Simulation summary

gaseous NbCl4(OSiMe3), name: tetrachloro(trimethylsiloxo)niobium by ωB97M-V//ωB97X-D3(BJ) → Cl 3p share of the orbital emptied by vertical ionization 99 %, root-mean-square radius of the orbital emptied by vertical ionization 2.4 Å